Compound	System	Theory	Remark	BDE(0 K) [eV]
gas-phase dissociation GaMe2(OMe) → GaMe(OMe) + CH3	-	ωB97M-V//ωB97X-D3(BJ)	not checked against measurements	3.19
the gas-phase dissociation SiHBrI2 → SiHI2 + Br	-	B2GP-PLYP-D3(BJ)//ωB97X-D3(BJ)	not checked against measurements	3.69
Br atom loss from gaseous GaF₂Br to form GaF₂	-	B2GP-PLYP-D3(BJ)//ωB97X-D3(BJ)	not checked against measurements	3.56
Br atom loss from gaseous TiBr₃ to form TiBr₂	-	B2GP-PLYP-D3(BJ)//ωB97X-D3(BJ)	not checked against measurements	3.81
B + H dissociation channel of the isolated BH molecule	-	B2GP-PLYP-D3(BJ)//ωB97X-D3(BJ)	not checked against measurements	3.40
gas-phase dissociation CF2CFCF2 → CF2=C=CF2 + F	parent molecule: pentafluoroallyl radical	PBE0-D3(BJ)//ωB97X-D3(BJ)	not checked against measurements	2.85
the gas-phase dissociation PhOMe → C7H7O (SMILES [CH2]Oc1ccccc1) + H	parent molecule: anisole	CCSD(T)//ωB97X-D3(BJ)	not checked against measurements	4.15
gas-phase dissociation Hf(OMe)4(OH2) → Hf(OMe)4 + H2O	-	PBE0-D3(BJ)//ωB97X-D3(BJ)	not checked against measurements	0.37
H atom loss from gaseous MoH(CO) to form Mo(CO)	-	ωB97M-V//ωB97X-D3(BJ)	not checked against measurements	2.93
the gas-phase dissociation POCl → PCl + O	-	CCSD(T)//ωB97X-D3(BJ)	not checked against measurements	6.49
gas-phase dissociation BiMe2 → BiMe + CH3	-	PBE0-D3(BJ)//ωB97X-D3(BJ)	not checked against measurements	1.78
the gas-phase dissociation InMe2(NH3) → InMe(NH3) + CH3	-	ωB97M-V//ωB97X-D3(BJ)	not checked against measurements	1.30
F atom loss from gaseous HfF₃ to form HfF₂	-	PBE0-D3(BJ)//ωB97X-D3(BJ)	not checked against measurements; the spin-orbit correction may lower a closed shell slightly too much	6.75
the gas-phase dissociation VS2 → VS + S	-	B2GP-PLYP-D3(BJ)//ωB97X-D3(BJ)	not checked against measurements; spin-contaminated	4.20
the gas-phase dissociation OsO2Cl2 → OsO2Cl + Cl	-	CCSD(T)//ωB97X-D3(BJ)	not checked against measurements; some of this molecule's thresholds have a large triples correction	2.46
Cl atom loss from gaseous GaCl(NH₂)₂ to form Ga(NH₂)₂	-	B2GP-PLYP-D3(BJ)//ωB97X-D3(BJ)	not checked against measurements	4.55